DFT results

LaRh2SiAs (I4mm)
functional: DFT-PBEsol
bulk modulus: 143 GPa

NaBeAs (P4/nmm)
functional: WC
remark: doubtful
electron effective mass: 0.34 electron masses

Co2Pt8ZnCd (I4/mmm), at 5 GPa
functional: DFT-r2SCAN
magnetic moment: 0.5 μB per atom

NiAl (R3̄m)
functional: DFT-HSE06
lowest optical phonon at the zone centre (negative if imaginary): 197.4 cm⁻¹

Sr2MnTeO6 (Fm-3m)
functional: DFT-r2SCAN
remark: not the ground state
magnetic moment: 0.5 μB per atom

Ga₂Al₂TeSe₂S (Pm)
functional: rVV10
electron effective mass: 0.26 electron masses

Pt₂SnS₂TeSe₃ (Cm)
functional: rVV10
bulk modulus: 45 GPa

Fe₃CrZr₂ (R3̄m)
functional: SevenNet-0 (machine-learned potential)
remark: not the ground state
formation energy: -0.3 eV per atom

Hf8CuRuRh2 (I4/mmm)
functional: DFT-HSE06
formation energy: -0.5 eV per atom

Al3Cu2 (I4/mmm), at 4 GPa
functional: DFT-HSE06
lowest optical phonon at the zone centre (negative if imaginary): 107.1 cm⁻¹

Sn₂AgPd₂ (P3̄m1)
functional: PET-OMat-S (machine-learned potential)
formation energy: -0.4 eV per atom

Li₃POSe₃ (Cm)
functional: DFT-PBEsol
electron effective mass: 0.82 electron masses